(100)-oriented Ta5Mo4 surface (space group I4/mmm), 4.8 Å film
functional: EAM (force field)
E_surf: 2.4 J m⁻²

(100)-oriented RbAgO2 surface (space group Cmcm), 4.6 Å film
functional: r2SCAN+rVV10
calculated electronic band gap: 1.5 eV

FePt5Zn4 (space group P4/mmm), (110) surface, 6.0 Å film
functional: DFT-r2SCAN
E_surf: 1.8 J m⁻²

Cr2Mn (space group P-3m1), (10-10) surface, 10.2 Å film
functional: MACE-MPA-0 (machine-learned potential)
E_surf: 3.3 J m⁻²

Ru2Ni (space group Cmcm)
functional: mBEEF
D(E) averaged from about 0.2 eV below to about 0.2 eV above EF: 1.097 states/eV per atom

ScInN2 (space group C2/c), neutral N interstitial, 32-atom cell
functional: r2SCAN+D3(BJ)-ATM
M_tot per cell: 1 μ_B
largest single-site spin moment (m_max): 0.195 μ_B

Ba2In2O5 (space group P4/mmm), substitutional germanium impurity at the indium site (Ge_In), 25% Ge
functional: BLYP
remark: doubtful
M_tot per cell: 0.125 μ_B
largest single-site spin moment (m_max): 0.029 μ_B

CsRbLi4Sb2 (space group Pmm2), neutral rubidium vacancy (V_Rb), 32-atom cell
functional: r2SCAN+D3(BJ)-ATM
remark: doubtful
M_tot per cell: 0.500 μ_B
largest single-site spin moment (m_max): 0.046 μ_B

CdHgSTe (space group I2_12_12_1), neutral sulfur vacancy (V_S), 32-atom cell
functional: DFT-HSE06
calculated largest gap near EF: 1.172 eV
calculated E_LUMO − E_HOMO: 1.172 eV

(10-10)-oriented Ta3W4Mo2 surface (space group P-3m1), 7.8 Å film
functional: WC
D(E) averaged from about 0.2 eV below to about 0.2 eV above EF: 0.936 states/eV per atom

KBO2 (space group R-3c)
functional: DD-r2SCANH
calculated largest gap near EF: 8.477 eV
calculated E_LUMO − E_HOMO: 8.477 eV

MoCr4Ir (space group F-43m), substitutional gold impurity at the iridium site (Au_Ir), 1 in 4
functional: MS0
D(E) averaged from about 0.4 eV below to about 0.4 eV above EF: 0.854 states/eV per atom